Computed values

methyl alcohol adsorbed on an uncovered ruthenium (0001) surface, undissociated, 0.99 molecules/nm² | vdW-DF2 | shortest bond length between an O atom of the adsorbate and an Ru atom of the surface 2.37 Å